First-principles data

According to SevenNet-0 (machine-learned potential), orthorhombic PtAg2Hg2Cu3 (Pmmm) has a shear modulus (Hill average) of 23.58 GPa, a Young's modulus (Hill average) of 66.43 GPa, a highest zone-centre vibration of the computed cell of 163.1 cm⁻¹, a Poisson's ratio (Hill average) of 0.408, a longitudinal speed of sound in a polycrystal of 3.473 km/s and a transverse speed of sound in a polycrystal of 1.366 km/s.
At the HSE06 level, the (11-20) surface of KScSe2 (P-3m1) (13.7 Å film) shows a surface energy of 0.50 J/m2.
At the rVV10 level, a 2D sheet of monoclinic Pt3SSe2Te3 (Cm) (2 layers) shows a cleavage energy of 0.73 J/m2.
At the HSE06 level, the monoclinic Cs2OsO2F4(010) surface (C2/m) (9.5 Å film) shows an electron affinity of 3.50 eV.
According to HSE06, the monoclinic SrCa4Ag2(001) surface (P21/m) (8.2 Å film) (remark: doubtful) has a density of states within about 0.2 eV of the Fermi level of 0.515 states/eV per atom.
According to r2SCAN, a neutral vacant Zn site (Va_Zn) in tetragonal MoPd6Zn (P4/mmm) (32-atom cell, from the pure elements) has a formation energy of 2.30 eV.
According to PBEsol, orthorhombic Mg2InPN4 (Pmn21) has a static dielectric constant of 9.5.
At the HSE06 level, Zr incorporated on the Sc sublattice (Zr_Sc) (5-fold site) in monoclinic Sc3AlO6 (C2/m) (1 in 12) shows a lattice constant a of 9.161 Å, a lattice constant b of 5.348 Å, a lattice constant c of 5.112 Å, a mean distance from the doped site to its 5 nearest neighbours of 2.214 Å and a change in volume per atom of 0.529 %.
At the HSE06 level, Bi incorporated on the Te sublattice (Bi_Te) (site 1 of 4) in trigonal TiMoTe4 (P-3m1) (1 in 24) (remark: doubtful: it includes the strain energy of another functional's geometry) shows a substitution energy of 1.70 eV.
At the TM level, the hexagonal Ge5Si(10-11) surface (P-62m) (8.8 Å film, hydrogen-capped) shows an ionization energy of 4.72 eV.
At the PET-OMAD-S (machine-learned potential) level, monoclinic Mg2Ir3Zn6 (C2/m) shows a shear modulus (Hill average) of 37.09 GPa, a Young's modulus (Hill average) of 102.3 GPa, a Poisson's ratio (Hill average) of 0.379, a longitudinal speed of sound in a polycrystal of 4.180 km/s, a transverse speed of sound in a polycrystal of 1.842 km/s and an elastic Debye temperature of 256.6 K.
At the r2SCAN level, the neutral F interstitial (F_i) in orthorhombic RuWO5 (Pmma) (28-atom cell) shows a density of states within about 0.4 eV of the Fermi level of 0.186 states/eV per atom.
According to HSE06, the neutral C interstitial (C_i) in hexagonal Rh3Zn (P63/mmc) (24-atom cell, Rh-rich) (remark: doubtful: it includes the strain energy of another functional's geometry) has a formation energy of 0.07 eV.
According to r2SCAN, monoclinic HgZn2Te3 (C2) has a lattice constant a of 7.823 Å, a lattice constant b of 4.277 Å and a lattice constant c of 10.11 Å.
At the PBEsol level, hexagonal SrNi3Ge2 (P63/mmc) shows a density of states within about 0.4 eV of the Fermi level of 0.566 states/eV per atom.
According to LDA, tetragonal CeMo2CSi2 (P4/mmm) has a density of states within about 0.4 eV of the Fermi level of 1.380 states/eV per atom.
According to HSEsol, VOF2 (Pnn2) has a calculated gap between filled and empty levels of 3.265 eV and a largest spin moment on one atom of 0.819 μB.
At the HISS level, the (100) surface of PtTe5 (P2/m) (20.4 Å film) shows a density of states within about 0.2 eV of the Fermi level of 0.333 states/eV per atom.
At the HISS level, a neutral Al-on-Ru antisite in Mo5RuAl2 (P-4m2) (32-atom cell) shows a density of states within about 0.4 eV of the Fermi level of 0.390 states/eV per atom.
At the r2SCAN level, a neutral vacant Li site (Va_Li) in a sheet of Li2TeI6 (63-atom cell) shows a calculated widest gap near the Fermi level of 2.348 eV and a calculated gap between filled and empty levels of 0.000 eV.
According to r²SCAN+rVV10, Pb incorporated on the Ag sublattice (Pb_Ag) in cubic AgCuSn (F-43m) (1 in 8) has a density of states within about 0.4 eV of the Fermi level of 0.345 states/eV per atom.
At the PBEsol level, a neutral Au interstitial (Au_i) in orthorhombic CaAu2 (Imma) (24-atom cell, Ca-rich) shows a formation energy of 1.53 eV.
According to SOGGA11, Mn incorporated on the Cu sublattice (Mn_Cu) (site 2 of 2) in orthorhombic Cu3PSe4 (copper selenophosphate) (Pmn21) (1 in 12) (remark: doubtful: the moment doesn't fit the electron count, so bands are partly filled on this k-mesh) has a net spin moment of the cell of 4.115 μB and a largest spin moment on one atom of 3.916 μB.
According to r2SCAN, Mg substituting for Ag in NaAg3TiTe4 (P-43m) (1 in 12) has a lattice constant a of 6.604 Å, a mean distance from the doped site to its 4 nearest neighbours of 2.782 Å and a change in volume per atom of 0.716 %.